DFT results

## Ti2NiAs(010) surface [P21/m, #11], film 7.1 angstroms in thickness
r²SCAN results
density of states within about 0.2 eV of the Fermi level: 1.030 states/eV per atom

## niobium gallium carbide MAX phase
r²SCAN results
lattice constant a: 3.139 Å
lattice constant c: 13.55 Å
measured: a = 3.13 Å (H phase (Cr2AlC type))

## HfCo6Zn5(010) surface [Cmmm, #65], film 6.1 angstroms in thickness
PBEsol+SOC results
net magnetic moment: 0.3 μB/atom

## EuHg(110) surface [Pm-3m, #221], film 5.4 angstroms in thickness
HISS results
remark: doubtful: it includes the strain energy of another functional's geometry
surface energy: 0.5 J/m2

## Sr2AlBiO6 [P21/c, #14], neutral point defect Vac_Bi, cell size N_atoms = 40
PBEsol+D3 results
net spin moment of the cell: 5 μB
largest spin moment on one atom: 0.664 μB

## zinc monosulfide (ZnS) [P3m1, #156], point defect Zr_Zn (site 1 of 8), substituted fraction x = 1/24
LDA results
remark: doubtful: the moment doesn't fit the electron count, so bands are partly filled on this k-mesh
net spin moment of the cell: 1.875 μB
largest spin moment on one atom: 1.549 μB

## NbVO5 [C2/m, #12], point defect Sn_Nb, substituted fraction x = 1/6
r2SCAN+D3(BJ) results
substitution energy: 5.9 eV

## Co7Pt6 [R-3m, #166]
PBEsol results
formation energy: 0.0 eV/atom

## Ta2CoAl3 [R-3m, #166], neutral point defect Vac_Ta, cell size N_atoms = 24
HISS+SOC results
remark: doubtful: the run may have ended in a false, metastable or unconverged electronic or spin state
density of states within about 0.4 eV of the Fermi level: 0.314 states/eV per atom

## YIn7P8 [P4/mmm, #123], distant pair
PBEsol results
density of states within about 0.4 eV of the Fermi level: 0.468 states/eV per atom

## Mn2Fe3Co6Ge [Immm, #71]
r²SCAN results
density: 8.439 g/cm³
mean distance to the nearest neighbour: 2.457 Å
lattice constant a: 4.022 Å
lattice constant b: 5.696 Å
lattice constant c: 12.09 Å
mean distance from Mn to its 8 nearest neighbours: 2.467 Å

## platinum digermanide (PtGe2) [P-1, #2]
EV93 results
density of states within about 0.4 eV of the Fermi level: 0.409 states/eV per atom